Sb4Se4TeS [P2/m], -1.5% biaxial strain in the (001) plane | rev-vdW-DF2 | lowest Γ-point phonon frequency excluding acoustic modes (imaginary reported as negative) 22.09 cm^-1
NbRh [P4/mmm], +0.8% biaxial strain in the (100) plane | PBEsol | lowest Γ-point phonon frequency excluding acoustic modes (imaginary reported as negative) 152.8 cm^-1
YZn₆Sb [#123] | MACE-MPA-0 (machine-learned potential) | lowest Γ-point phonon frequency excluding acoustic modes (imaginary reported as negative) -35.93 cm^-1
InGaO3 [Cmc21], -0.75% uniaxial strain along [100] | HSE06+D3(BJ) | lowest Γ-point phonon frequency excluding acoustic modes (imaginary reported as negative) 71.98 cm^-1
BaCaSr₄In₂O₂ [#139], under +1.12% shear between [001] and [100] | r²SCAN | lowest Γ-point phonon frequency excluding acoustic modes (imaginary reported as negative) 21.63 cm^-1
Sc₄CS₃ [#65] | PBEsol | lowest Γ-point phonon frequency excluding acoustic modes (imaginary reported as negative) 162.4 cm^-1 | λ 0.277 | electronic mean free path ℓ at 300 K 8.555 nm
WPt₅ [#189] | PBEsol | lowest Γ-point phonon frequency excluding acoustic modes (imaginary reported as negative) 80.18 cm^-1
CsKPdC₂ [#156], keeping the RbKPdC₂ lattice | HSE06 | lowest Γ-point phonon frequency excluding acoustic modes (imaginary reported as negative) 40.44 cm^-1
Sc2Pb [P63/mmc] | HSE06 | lowest Γ-point phonon frequency excluding acoustic modes (imaginary reported as negative) -39.26 cm^-1
Y2AlInO6 [Cm], -3% biaxial strain in the (100) plane | HSE06 | lowest Γ-point phonon frequency excluding acoustic modes (imaginary reported as negative) 90.40 cm^-1
Na₃WO₃F₃ [#146], uniaxial strain ∥ [0001]: -1.2% | PBEsol | lowest Γ-point phonon frequency excluding acoustic modes (imaginary reported as negative) 122.7 cm^-1 | mean high-frequency relative permittivity 2.498 | polarization-averaged long-wavelength refractive index 1.581 | extraordinary minus ordinary refractive index -0.084
In₄As₃Sb [#156] | PET-OMat-S (machine-learned potential) (remark: metallic, and in good metals electrons carry most of the heat; the lattice part leaves out scattering by electrons, so may be too high) | lowest Γ-point phonon frequency excluding acoustic modes (imaginary reported as negative) 24.53 cm^-1 | isotropic average of the lattice thermal conductivity tensor at 300 K 8.365 W m⁻¹ K⁻¹ | lattice contribution to the thermal conductivity normal to the c axis at 300 K 8.940 W m⁻¹ K⁻¹ | κL along the c axis at 300 K 7.214 W m⁻¹ K⁻¹ | directionally averaged lattice thermal conductivity at 300 K without isotope scattering 8.384 W m⁻¹ K⁻¹
manganese mononitride [#189] | r²SCAN | lowest Γ-point phonon frequency excluding acoustic modes (imaginary reported as negative) 78.52 cm^-1
Ca₂Ge₂PAs₃ [#5] | r²SCAN | lowest Γ-point phonon frequency excluding acoustic modes (imaginary reported as negative) 50.24 cm^-1
BaPtWO₆ [#149] | r²SCAN | lowest Γ-point phonon frequency excluding acoustic modes (imaginary reported as negative) 81.52 cm^-1 | mean high-frequency relative permittivity 4.716 | polarization-averaged long-wavelength refractive index 2.172 | extraordinary minus ordinary refractive index -0.512
Sc₆S₂Se₂Te₅ [#12] | rVV10 | lowest Γ-point phonon frequency excluding acoustic modes (imaginary reported as negative) 51.82 cm^-1